First-principles data

Task: estimate the r2SCAN with spin–orbit coupling result for Cu3PSe4 (I-42m) (remark: The undoped crystal's own electrons and holes change the coefficient by 10 μV/K or more up to 10¹⁸ per cm³ at 300 K, up to 10¹⁹ at 600 K and up to 10²⁰ at 900 K, and the second set's often at heavier doping and lower temperature too. Those values, of which some even have their sign reversed, hang on the gap, and on giving electrons and holes the same relaxation time. r2SCAN usually makes a gap too narrow. HSE06 gives these bands a gap of 0.89 eV).
Answer: S (undoped, 300 K) -138 μV/K, S (undoped, 600 K) -37 μV/K and S (undoped, 900 K) -2 μV/K